Computed values

a-InGaZnO4 (cooling rate 3 K/ps), In atom (neighbours O at 2.05, 2.14, 2.15, 2.15 and 2.31 Å; nearest metal Zn at 2.97 Å; 2.11 Å from the defect) with the most spin in its sphere at an O vacancy holding one H (charge 0; as H on metal; the missing O was bonded to 3 In; nearest metals In at 2.1 Å, In at 2.1 Å, In at 2.2 Å, Zn at 2.9 Å and Ga at 3.5 Å) / LAK on r2SCAN geometries (remark: not checked against measurements; a learned potential made the glass; it may ionize in a larger cell; the isotropic part lacks core polarization; this form is never the stable one in HSE06) / isotropic ¹¹⁵In hyperfine coupling 1059 MHz / principal ¹¹⁵In hyperfine value (smallest in size) 1010 MHz / principal ¹¹⁵In hyperfine value (middle in size) 1012 MHz / principal ¹¹⁵In hyperfine value (largest in size) 1155 MHz
In-Ga-O in the amorphous phase (In:Ga at. ratio 1:1), In atom (neighbours O at 2.07, 2.13, 2.14 and 2.26 Å; nearest metal Ga at 2.93 Å; 1.91 Å from the defect) at an O vacancy (charge +1; the missing O was bonded to 2 In and 1 Ga; nearest metals Ga at 1.7 Å, In at 1.9 Å, In at 2.7 Å, Ga at 3.1 Å and Ga at 3.3 Å) / HSE06 on r2SCAN geometries (remark: not checked against measurements; a learned potential made the glass; this method's Ga and In couplings were 30 to 70% too small in two measured radicals; the isotropic part lacks core polarization; this form is never the stable one in HSE06) / isotropic ¹¹⁵In hyperfine coupling 1682 MHz / principal ¹¹⁵In hyperfine value (smallest in size) 1614 MHz / principal ¹¹⁵In hyperfine value (middle in size) 1617 MHz / principal ¹¹⁵In hyperfine value (largest in size) 1813 MHz
amorphous In-Ga-Zn oxide (In:Ga:Zn = 5:1:6), In atom (neighbours O at 2.07, 2.14, 2.19, 2.21, 2.22 and 2.42 Å; nearest metal Zn at 2.93 Å; 5.64 Å from the defect) at an O vacancy (charge +1; the missing O was bonded to 2 In and 2 Zn; nearest metals In at 2.0 Å, Zn at 2.1 Å, In at 2.2 Å, Zn at 2.6 Å and Ga at 3.6 Å) / HSE06 on r2SCAN geometries (remark: not checked against measurements; a learned potential made the glass; this method's Ga and In couplings were 30 to 70% too small in two measured radicals; the isotropic part lacks core polarization; this form is never the stable one in HSE06) / isotropic ¹¹⁵In hyperfine coupling 36.4 MHz / principal ¹¹⁵In hyperfine value (smallest in size) 33.5 MHz / principal ¹¹⁵In hyperfine value (middle in size) 33.8 MHz / principal ¹¹⁵In hyperfine value (largest in size) 41.8 MHz
In-Zn-O in the amorphous phase (In:Zn at. ratio 1:2), In atom (neighbours O at 2.06, 2.13, 2.14, 2.19 and 2.20 Å; nearest metal Zn at 2.92 Å; 3.22 Å from the defect) at an O vacancy (charge +1; the missing O was bonded to 1 In and 3 Zn; nearest metals Zn at 1.7 Å, In at 1.8 Å, Zn at 2.2 Å, Zn at 2.7 Å and In at 3.2 Å) / HSE06 on r2SCAN geometries (remark: not checked against measurements; a learned potential made the glass; it may ionize in a larger cell; this method's Ga and In couplings were 30 to 70% too small in two measured radicals; the isotropic part lacks core polarization; this form is never the stable one in HSE06) / isotropic ¹¹⁵In hyperfine coupling 176 MHz / principal ¹¹⁵In hyperfine value (smallest in size) 172 MHz / principal ¹¹⁵In hyperfine value (middle in size) 173 MHz / principal ¹¹⁵In hyperfine value (largest in size) 184 MHz
a-InGaZnO (In:Ga:Zn = 1:1:2), In atom (neighbours O at 2.02, 2.08, 2.11, 2.14 and 2.57 Å; nearest metal Zn at 3.06 Å; 5.0 Å from the defect) at an O vacancy (charge +1; the missing O was bonded to 2 In and 1 Ga; nearest metals In at 2.1 Å, Ga at 2.5 Å, In at 2.6 Å, Zn at 3.1 Å and In at 4.0 Å) / r²SCAN (remark: not checked against measurements; a learned potential made the glass; this method's Ga and In couplings were 30 to 70% too small in two measured radicals; the isotropic part lacks core polarization; this form is never the stable one in HSE06) / isotropic ¹¹⁵In hyperfine coupling 58.5 MHz / principal ¹¹⁵In hyperfine value (smallest in size) 57.3 MHz / principal ¹¹⁵In hyperfine value (middle in size) 57.7 MHz / principal ¹¹⁵In hyperfine value (largest in size) 60.6 MHz